Computed values

compound & system & functional & remark & defect formation energy, q = -1 [eV] \\
\hline
interstitial O in amorphous In-Ga-Zn-O with an In:Ga:Zn atomic ratio of 4:1:1 & at a site where it rests at charge 0 as a peroxide ion, with O bonded to In at 2.16 Å, In at 2.18 Å, and O bonded to Zn at 2.07 Å, In at 2.32 Å, In at 2.40 Å, Fermi level at the conduction band minimum, against ½O2 & r2SCAN & a learned potential made the glass; not checked against measurements, and a related check on crystals missed; a single hole may be bound too weakly; one site in one model & 0.02 \\